First-principles data

Formula & Space group & Case & Method & Remark & Result & measured \\
\hline
Bi$_{6}$O$_{8}$S & R$\bar{3}$ & at 10 GPa & PBEsol & - & lattice constant a 6.471 Å; lattice constant c 18.81 Å; density 10.33 g/cm³; mean distance to the nearest neighbour 2.217 Å; shortest distance from Bi to its first shell of neighbours 2.145 Å; longest distance from Bi to its first shell of neighbours 2.418 Å & - \\
CaC$_{2}$ & I4/mmm & -3.6% biaxial strain in the (110) plane, other dimensions held & PBEsol & - & lowest optical phonon at the zone centre (negative if imaginary) 210.1 cm⁻¹; mean electronic relative permittivity 4.507; long-wavelength refractive index (mean over directions) 2.123 & unstrained CaC2 (I4/mmm): refractive index = 1.75 \\
Mn$_{6}$NiBi$_{2}$ & P$\bar{6}$2m & -3% biaxial strain in the (10-10) plane & PBEsol+DMFT & - & largest lasting moment of a d shell in the paramagnet 3.726 μB; largest instantaneous moment of a d shell 3.826 μB & - \\
CoPt$_{6}$In & P4/mmm & - & LDA & not the ground state & net moment 0.37 μB per atom & - \\
PAt$_{3}$ & R$\bar{3}$ & - & HSE06+D3(BJ) & - & volume 36.8 Å³ per atom & - \\
inverse trirutile WV$_{2}$O$_{6}$ & - & +1.5% uniaxial strain along [100], other dimensions held & PBEsol & - & calculated band gap 0.00 eV & - \\
ordered Ba$_{0.5}$Sr$_{0.5}$PbSe$_{2}$ & P2/m & - & r2SCAN & - & bulk modulus 46 GPa & - \\
In$_{3}$BiTe$_{2}$ & I4/mmm & - & AM05 & - & volume 29.6 Å³ per atom & - \\
Ag$_{3}$In$_{5}$ & Pmmm & - & vdW-DF3-opt2 & doubtful: it includes the strain energy of another functional's geometry & energy of formation 0.04 eV per atom & - \\
AgLi2AcBi2 & P-3m1 & - & HSE06 & - & calculated smallest direct gap 0.936 eV & - \\
Sc$_{3}$GeN & Pm$\bar{3}$m & - & r2SCAN & - & energy of formation -1.31 eV per atom & - \\
ordered Sr$_{0.5}$Ca$_{0.5}$PbTe$_{2}$ & Imma & Imma order with 62% unlike pairs & r2SCAN & - & energy of formation -1.23 eV per atom & - \\
Mn3STe2 & Imm2 & - & PBEsol & not the ground state & volume 26.6 Å³ per atom & - \\
Hf$_{2}$TlC MAX phase & - & +1.5% uniaxial strain along [0001] & PBEsol & - & volume 17.5 Å³ per atom & - \\
Pb$_{2}$Hf$_{2}$ZrO$_{8}$ & C2/m & at 10 GPa & HSE06 & - & onset of strong absorption (10 per μm) 4.967 eV; reflectance at 589 nm 13.46 %; refractive index at 589 nm 2.159; extinction coefficient at 589 nm 0.000; refractive index at 193 nm 2.753; extinction coefficient at 193 nm 0.740 & - \\
BaPrAlO4 & Cmcm & - & MACE-MPA-0 (machine-learned potential) & - & energy of formation -3.11 eV per atom & - \\